compound & system & method & d(Zn–N) at the transition state for the bond being cleaved [Å] & magnitude of the imaginary frequency at the transition state in the rigid-slab approximation [1/cm] & net adsorbate charge at the transition state from Bader analysis [e] & zero-point energy correction to the forward activation energy [eV] \\
\hline
reaction Zn(iPr-amd)(C2H5)* → Zn(C2H5)* + iPr-amd* on Co(0001) & iPr-amd: N,N'-diisopropylacetamidinate & rev-vdW-DF2 & 2.55 & 31 & -0.47 & -0.03 \\